Calculated properties

* gaseous ZnMe(Me-amd), name: (N,N'-dimethylacetamidinato)(methyl)zinc: binary-encounter-Bethe (BEB) theory on G0W0 levels//ωB97X-D3(BJ) (remark: not checked against measurements) total electron-impact ionization cross section at 8 eV 0.0335 Å², total electron-impact ionization cross section at 10 eV 0.496 Å², total electron-impact ionization cross section at 12 eV 1.35 Å², total electron-impact ionization cross section at 15 eV 3.33 Å², total electron-impact ionization cross section at 20 eV 7.75 Å², total electron-impact ionization cross section at 30 eV 14.2 Å²